| formula | symmetry | case | functional | remark | result |
|---|---|---|---|---|---|
| wurtzstannite Cu2HgGeS4 | - | positive charge carriers (holes) | r2SCAN + SOC | The undoped crystal's own electrons and holes change the coefficient by 10 μV/K or more up to 10¹⁹ per cm³ at 600 K and up to 10²⁰ at 900 K, and the second set's often at heavier doping and lower temperature too. Those values, of which some even have their sign reversed, hang on the gap, and on giving electrons and holes the same relaxation time. r2SCAN usually makes a gap too narrow. HSE06 gives these bands a gap of 1.18 eV | maximum PF/τ at 300 K 10 ×10¹⁰ W/(m K² s); maximum PF/τ at 600 K 28 ×10¹⁰ W/(m K² s); maximum PF/τ at 900 K 42 ×10¹⁰ W/(m K² s) |
| stillwellite-type BaBAsO5 | - | - | r2SCAN | - | average vibrational frequency of the barium atoms 100 cm-1; average vibrational frequency of the boron atoms 799 cm-1; average vibrational frequency of the arsenic atoms 333 cm-1; average vibrational frequency of the oxygen atoms 487 cm-1 |
| tetragonal Zn2GeTe4 | I-42m | - | r2SCAN+rVV10 | - | root mean square atomic displacement (Zn, ∥ c, 298 K) 0.126 Å; square root of the mean-square displacement (MSD) of Zn along an axis normal to c at 298 K 0.125 Å; root mean square atomic displacement (Ge, ∥ c, 298 K) 0.099 Å; square root of the mean-square displacement (MSD) of Ge along an axis normal to c at 298 K 0.118 Å; root mean square atomic displacement (Te, ∥ c, 298 K) 0.114 Å; square root of the mean-square displacement (MSD) of Te along an axis normal to c at 298 K 0.113 Å |
| La2GaAlO6 | C2/m | at 600 K | r2SCAN | - | upper cut-off frequency enclosing 50% of the integrated spectral thermal conductivity κ(ω) 95 cm-1; upper cut-off frequency enclosing 90% of the integrated spectral thermal conductivity κ(ω) 503 cm-1 |
| LiTaTeO6 | R3 | at 300 K | r2SCAN | - | upper cut-off frequency enclosing 50% of the integrated spectral thermal conductivity κ(ω) 86 cm-1; upper cut-off frequency enclosing 90% of the integrated spectral thermal conductivity κ(ω) 142 cm-1 |
| Hf6Co16Si7 | Fm-3m | - | r2SCAN | - | Hf root mean square displacement (1D RMSD) at 298 K 0.059 Å; Co root mean square displacement (1D RMSD) at 298 K 0.058 Å; Si root mean square displacement (1D RMSD) at 298 K 0.062 Å |
| orthorhombic Rh3Te2 | Cmcm | - | r2SCAN | - | rms displacement of Rh along the a axis at 298 K 0.099 Å; RMS atomic displacement (Rh, b axis, 298 K) 0.078 Å; root mean square atomic displacement (Rh, ∥ c, 298 K) 0.074 Å; rms displacement of Te along the a axis at 298 K 0.075 Å; RMS atomic displacement (Te, b axis, 298 K) 0.076 Å; root mean square atomic displacement (Te, ∥ c, 298 K) 0.075 Å |
| trigonal Ge4Sb2Te7 | - | - | r2SCAN+rVV10 | has imaginary modes; may be too low, without LO-TO splitting | high-frequency edge of the phonon DOS 175 cm-1 |